Computed values

Calculations on the Ti-on-Si substitutional defect at a C11b MoSi2 (112)/[1-10] symmetric tilt boundary (solute coverage of 1.22 nm⁻²) with RPBE (remark: not checked against measurements) yield a segregation energy from the same sort of site in bulk MoSi2 (negative if bound) (most stable site) of -1.30 eV.